Computed values

cubic CaTiF6 [Fm-3m, No. 225] | HSE06 | calculated least direct gap: 7.07 eV | calculated band gap with spin-orbit coupling: 7.05 eV
ZrCr6P4 [P-6m2] | r2SCAN | elastic constant (C11): 256 GPa | elastic constant (C12): 40.3 GPa | elastic constant (C13): 83.1 GPa | elastic constant (C33): 259 GPa | elastic constant (C44): 122 GPa
orthorhombic CaLaZn10 [Pmmm, No. 47] | r2SCAN | formation energy: -0.31 eV per atom
monoclinic YSc2 [C2/m, No. 12] | r2SCAN | states at the Fermi level: 0.77 per eV per atom
C7H14O6P2 [C2/c] | r2SCAN+rVV10 | hole mass (along b): 27 m_e | hole mass (along a): 31 m_e
triclinic Na2CeNpBr8 [P-1, No. 2] | r2SCAN+U | calculated band gap: 1.93 eV
monoclinic K2BaThSe4 [P2/m, No. 10] | r2SCAN+rVV10 shifted to the HSE06 gap | calculated onset above band gap: 0.68 eV | onset of direct absorption at 10 per μm: 3.56 eV | direct absorption at 589 nm: 0.00 per μm | efficiency of an ideal solar cell 0.5 μm thick by direct absorption: 3.0 %
orthorhombic Sr2AlSn2 [Ibam, No. 72] | r2SCAN | plasma frequency: 2.52 eV | rms Fermi velocity: 3.74 ×10⁵ m/s | resistivity times mean free path: 30.7 ×10⁻¹⁶ Ω m² | lowest plasma frequency: 1.37 eV | highest plasma frequency: 3.44 eV | resistivity times mean free path along best axis: 16.9 ×10⁻¹⁶ Ω m²